First-principles data

| Crystal | Space group | System | Functional | Remark | Result |
|---|---|---|---|---|---|
| BN | F-43m, cubic | nitrogen self-interstitial, charge +1, spin 1, about D2d symmetry, nucleus: B with 4 N at 1.54 to 1.57 Å, 3.6 Å from the atom with the most spin, mean of 8 alike | PBEsol on HSE06 geometries | - | isotropic ¹¹B hyperfine coupling a 3.28 MHz; axial ¹¹B hyperfine coupling b (A∥ = a + 2b) 0.82 MHz; quadrupole coupling eQVzz/h of ¹¹B -0.20 MHz; net spin on the atom (in its Voronoi cell) 0.010 electrons |
| gas-phase dissociative electron attachment e⁻ + Hf(NH2)2(NMe2)2 → Hf(NH2)2(NMe2) + NMe2⁻ | - | - | B2GP-PLYP-D3(BJ)//ωB97X-D3(BJ) | not checked against measurements | thermochemical threshold energy at 0 K 3.68 eV |
| unmodified copper (100) | - | ordered monolayer of the sulfonic acid C18H38O3S (R-SO3H → RSO3* + ½ H2, R = octadecyl), grafting density 5.26 molecules/nm², 2 per simulation cell | rev-vdW-DF2 | not checked against measurements | reaction energy per molecule (from the uncoated surface and the gas, negative if favourable) -2.73 eV; reaction energy per area (from the uncoated surface and the gas, negative if favourable) -14.3 eV/nm²; work function of the uncoated surface 4.82 eV |
| gaseous triplet CuH(SiH3)(hfac) | - | hfac: hexafluoroacetylacetonate | ωB97X-D3(BJ) | a species has a lower, rearranged form; a species is a high-lying triplet, not what would really form | dipole moment 2.60 D |
| α-quartz GeO2 | P3121 | vacancy of O next to a vacancy of O, charge +1, spin 1/2, about C1 symmetry, nucleus: Ge with 3 O at 1.76 to 1.77 Å and 1 Ge at 2.56 Å, 2.56 Å from the atom with the most spin | r2SCAN on HSE06 geometries | this charge is never the stable one | quadrupole coupling eQVzz/h of ⁷³Ge 24.0 MHz; net spin on the atom (in its Voronoi cell) 0.181 electrons |
| amorphous-phase In2O3 | - | O atom (bonded to 4 In; 2.59 Å from the defect) at an O vacancy (charge +2; the missing O was bonded to 4 In; nearest metals In at 2.5 Å, In at 2.6 Å, In at 2.6 Å, In at 2.8 Å and In at 3.3 Å) | LAK on r2SCAN geometries | such values missed their lab check; a learned potential made the glass | quadrupole coupling C_Q of ¹⁷O 2.32 MHz |
| TaP | I41md, tetragonal | freestanding [100]-oriented nanowire, 0.98 nm in diameter,, wire stoichiometry Ta8P8, 16 atoms in the 1D unit cell, temperature 300 K, axial current flow | PBEsol on rescaled r2SCAN geometries | not checked against measurements | ballistic conductance (Fermi level shifted by -0.2 eV) 1.56 G₀; ballistic conductance (Fermi level shifted by -0.1 eV) 2.03 G₀; ballistic conductance (Fermi level shifted by +0.1 eV) 2.69 G₀; ballistic conductance (Fermi level shifted by +0.2 eV) 4.22 G₀ |
| Heusler Ni2HfAl | - | - | r2SCAN+SOC | not checked against measurements | electron-phonon coupling constant λ 0.704; transport electron-phonon coupling constant λ_tr 0.781; logarithmic average phonon energy ω_log 10.4 meV |
| BH2Cl* → BHCl* + H* on Ru(0001) | - | - | rev-vdW-DF2 | not checked against measurements | reaction energy (each species adsorbed separately) 0.01 eV |
| gaseous SnMe3(NHtBu) | - | name: (tert-butylamido)trimethyltin | B2GP-PLYP-D3(BJ)//ωB97X-D3(BJ) | not checked against measurements | vertical ionization energy 7.89 eV; adiabatic ionization energy 7.31 eV |
| amorphous In-Ga-Zn oxide (In:Ga:Zn = 1:1:2) | - | O atom (bonded to 2 In, 1 Ga and 1 Zn; 3.27 Å from the defect) at an O vacancy holding one H (charge +1; as H on metal; the missing O was bonded to 2 In and 2 Zn; nearest metals In at 1.9 Å, Zn at 2.5 Å, In at 2.6 Å, Zn at 3.0 Å and Zn at 3.4 Å) | r2SCAN | such values missed their lab check; a learned potential made the glass | quadrupole coupling C_Q of ¹⁷O -1.66 MHz; field-gradient asymmetry η 0.82 |
| model native oxide of W: a-WO3, 4.1 OH nm⁻² | - | reaction O-H* + MoCl5 → O-MoCl4* + HCl at a full inhibitor layer of (dimethylamino)trimethylsilane (bound by SiMe3(NMe2) + H* → SiC3H9* + C2H7N; 2.7 per nm²), 10 Pa gas pressure, 1.46 nm² cell | transition-state theory on HSE06-D3(BJ)//r2SCAN+rVV10 | not checked against measurements; a product has no bond to the surface, and might desorb; a surface atom is drawn up, over an unknown barrier; from a constrained structure, not a true saddle; its electronic state is in doubt; may be too low, as electrons probably enter the slab's coarsely sampled conduction band; one patch of a glass that a learned potential made; the true top may be higher; with estimated vibrations | log10 of the net rate per site in s⁻¹, ignoring competing reactions (250 °C) -20.2; log10 of the net rate per site in s⁻¹, ignoring competing reactions (400 °C) -15.7; log10 of the net rate per site in s⁻¹, ignoring competing reactions (550 °C) -12.9 |